Computed values

We ran MACE-MPA-0 (machine-learned potential) on Cd2Cu3Si in P63/mmc and found that its bulk modulus is 100 GPa. When the rock-salt SrPo (001) surface (16.9 Å film) is calculated with DFT (LDA), the electron affinity is 3.27 eV. When Ta2AuAl in P4/mmm is calculated with r2SCAN-L, the density of states within about 0.4 eV of the Fermi level is 0.541 states/eV per atom. We ran DFT-PBEsol on the Sc6FeSe2 (10-10) surface in P-62m (6.3 Å film) and found that its work function is 3.15 eV. When the Fe2Ni (001) surface in Cmcm (8.5 Å film) is calculated with DFT-PBEsol, the density of states within about 0.2 eV of the Fermi level is 1.021 states/eV per atom, the spin polarisation near the Fermi level is -51.18 % and the largest spin moment on one atom is 2.916 μB. When Co at the Ni position in Sc2Ni2O7 in Fd-3m (1 in 8) is calculated with N12, the net spin moment of the cell is 0.999 μB and the largest spin moment on one atom is 0.714 μB. When Sc5Cu4Al in P4/mmm is calculated with PET-MAD-S 1.6 (machine-learned potential), the bulk modulus is 82 GPa. We ran DFT-HSE06 on the neutral La self-interstitial in LaRh2P2 in P3_221 (30-atom cell) and found that its density of states within about 0.4 eV of the Fermi level is 0.327 states/eV per atom. We ran PET-OMat-S (machine-learned potential) on Au3In3S3Te2Se in Cm and found that its formation energy is -0.24 eV per atom. We ran BLYP on Li at the Cu position (site 9 of 10) in AgCu19 in P-1 (1 in 38) (remark: doubtful: it includes the strain energy of another functional's geometry) and found that its substitution energy is -0.54 eV. When the La5As4Bi (11-20) surface in R-3m (6.5 Å film) is calculated with DFT-PBEsol, the computed band gap is 0.00 eV. We ran DFT-HSE06 on a sheet of SiSb2Te4 in R-3m (1 layer) and found that its electron affinity is 4.05 eV. We ran LDA+U on GeCu2O4 in C2/c and found that its computed widest gap near the Fermi level is 0.795 eV and its computed gap between filled and empty levels is 0.795 eV. We ran r2SCAN+rVV10 on La2NiSb in Pnma and found that its formation energy is -0.91 eV per atom. When Cd5S2SeTe2 in Cm is calculated with DFT-r2SCAN, the volume is 29.7 Å³ per atom. When the PtAg2Cu3 (110) surface in Pmmm (6.6 Å film) is calculated with DFT-r2SCAN, the density of states within about 0.2 eV of the Fermi level is 0.321 states/eV per atom. We ran HISS on a neutral Zn vacancy in SrZn3Ga2 in P6/mmm (36-atom cell) and found that its density of states within about 0.4 eV of the Fermi level is 0.267 states/eV per atom. We ran DFT-PBEsol on SrMgPd in Pnma and found that its formation energy is -0.52 eV per atom. We ran DFT-HSE06 on Cs2CaI4 in I4/mmm and found that its formation energy is -1.81 eV per atom. We ran r2SCAN+SOC on In at the Ta position in rock-salt TaC in Fm-3m (1 in 27) and found that its substitution energy is 4.76 eV. We ran optB86b-vdW on Sb substituting for Si in Zr2Ge3SiN8 in R3m (1 in 4) and found that its net spin moment of the cell is 0.924 μB and its largest spin moment on one atom is 0.195 μB. When a neutral Ni antisite on the Zn site in Ni2ZnAl2 in P4/mbm (30-atom cell, from the pure elements) is calculated with DFT-r2SCAN, the formation energy is -0.01 eV. We ran SOGGA on a neutral S vacancy in a sheet of SiS (48-atom cell) and found that its computed gap between filled and empty levels is 0.197 eV. We ran DFT-r2SCAN on a neutral Au monovacancy (8-fold site) in Y4Au3Zn in P4/mmm (32-atom cell) and found that its mean outward shift of the defect site's first shell of neighbours is -0.025 Å and its largest shift of a host atom is 0.082 Å.